DFT results

Compound	Space group	System	Functional	Density of states within about 0.2 eV of the Fermi level [states/eV per atom]
C$_{3}$NbTa$_{2}$	I4/mmm, No. 139	(0 0 1) surface, 6.7 Å film	GGA-PBEsol	0.373